Computed values

Q: What does PBEsol give for a neutral La vacancy in La2ZnCrO6 (space group R-3) (40 atoms/cell)?
A: The net spin moment of the cell is 5 μB and the largest spin moment on one atom is 1.266 μB.

Q: What does mTASK give for Sn substituting for Al (site 1 of 2) in ScAlN2 (space group P3m1) (1 in 8) (remark: doubtful: the moment doesn't fit the electron count, so bands are partly filled on this k-mesh)?
A: The net spin moment of the cell is 0.875 μB and the largest spin moment on one atom is 0.175 μB.

Q: What does TASK give for a neutral Cl vacancy in a sheet of CuC4N2H4Cl2 (26-atom cell)?
A: The net spin moment of the cell is 1 μB and the largest spin moment on one atom is 0.353 μB.

Q: What does r2SCAN give for a neutral O vacancy (site 1 of 2) in BaSr7Ti8O24 (space group Pm-3m) (40 atoms/cell) (remark: doubtful: the moment doesn't fit the electron count, so bands are partly filled on this k-mesh)?
A: The net spin moment of the cell is 1.283 μB and the largest spin moment on one atom is 0.220 μB.